Calculated properties

According to DFT (r2SCAN), KLi2P (potassium lithium phosphide) in R3m, rhombohedral has a volume per atom of 23.5 Å3/atom.

At the HSEsol level, La2PdSi3 (lanthanum palladium silicide) in C2, monoclinic shows an average DOS within approximately ±0.4 eV of the Fermi level of 0.344 states/eV per atom.